First-principles data

formula & system & theory & remark & result \\
\hline
the reaction CH3CH2CH2* → CH3CH2CH* + H* on Al-terminated γ-TiAl(110) & - & optB88-vdW//rev-vdW-DF2 & not checked against measurements & ΔE_rxn (species adsorbed separately) -0.46 eV \\
cyclo[CCCHCHCH]* → CCHCHCHC* on the Al/Rh-terminated (110) surface of RhAl & - & r2SCAN+rVV10//rev-vdW-DF2 & not checked against measurements & ΔE_rxn (species adsorbed separately) 0.31 eV \\
amorphous organosilica (SiCOH) with a quarter of its siloxane linkages replaced by Si-CH2-Si (represented by Si32C16O48H32) & reaction Si-C + HCl → Si-Cl + H-C of one molecule with one Si-C bond, one bond selected for low E_product, r = 1.9 Å, θ(Si–C–X) = 108°/109°/117°, nearest neighbors of attacked Si: 1 O and 3 C, of leaving C: 2 H and 2 Si & r2SCAN+rVV10 & this method missed its lab check on reaction energies; the glass is a bond-switching model & energy of the product minus that of the free molecule plus the empty glass -1.08 eV \\
amorphous Si3N4 film surface with NH2 and NH site densities of 4.3 and 4.3 nm⁻², respectively & reaction N-H* + MoCl5 → N-MoCl4* + HCl at a full inhibitor layer of benzenethiol (bound by PhSH + NH2* → C6H5S* + NH3; 3.4 per nm²), less one molecule per cell,, supercell area of 1.16 nm² & rev-vdW-DF2//r2SCAN+rVV10 & not checked against measurements; its edge-sharing tetrahedra may be unusually reactive; one patch of a glass that a learned potential made; the slab has a lower form & E(separated products) − E(separated reactants) -0.94 eV \\
*CH3CO → *CH2CO + *H over Ru(0001) & - & RPBE//rev-vdW-DF2 & not checked against measurements & ΔE_rxn (species adsorbed separately) 0.07 eV \\
*(CH3)3CN → *CH3C(CH2)(CH3)N + *H over Mo(110) & - & r2SCAN+rVV10//rev-vdW-DF2 & not checked against measurements & ΔE_rxn (species adsorbed separately) -0.32 eV \\
TiN(100) (clean surface) & reaction HfCpCl3 → C5H4Cl3Hf* + H* (by C-H scission, with the H going to the surface's N; HfCpCl3 = trichloro(cyclopentadienyl)hafnium), supercell area of 1.16 nm² & r2SCAN+rVV10 & not checked against measurements & reaction energy with the products still adsorbed, referenced to the separated reactants -1.69 eV \\
methyl-functionalized amorphous SiO2 (model of SiOCH) with 2.8 Si-CH3/nm² and 1.4 OH/nm² & reaction OH* + EtSH → SEt* + H2O (EtSH = ethanethiol), supercell area of 1.45 nm² & ωB97M-V//r2SCAN+rVV10 with a CCSD(T) cluster correction & not checked against measurements; one patch of a glass that a learned potential made; the slab may have a lower form & reaction energy with the products still adsorbed, referenced to the separated reactants 0.06 eV; E(separated products) − E(separated reactants) 0.38 eV; desorption energy E_des of the gas-phase product 0.32 eV \\